Calculated properties

crystal, space group, case, functional, result
T2-MgAl2C2, "P-3m1, no. 164", at a pressure of 2 GPa, DFT (PBE), electron effective mass 0.36 electron masses
TiTaW2, "P4mm, no. 99", -, DFT (PBEsol), density of states within about 0.2 eV of the Fermi level 1.128 states/eV per atom; mean Fermi velocity 4.405 10⁵ m/s; shear modulus (Hill average) 74.76 GPa; Young's modulus (Hill average) 201.4 GPa; elastic constant C11 339.6 GPa; elastic constant C12 178.8 GPa